{"formula": "aqueous [Cu(C6H6NO6)(H2O)]²⁻", "case": "roughly tetrahedral, singlet, ligand bound by 1 amine N and 2 carboxyl O; ligand, in any protonation state: nitrilotriacetate", "xc": "B3LYP-D4/C-PCM with no outer waters", "minimum Cu–O_carboxyl bond distance [Å]": 2.043, "maximum Cu–O(carboxyl) bond distance [Å]": 2.207, "Cu–N(amine) distance [Å]": 2.247, "Cu–O(water) bond distance [Å]": 2.069}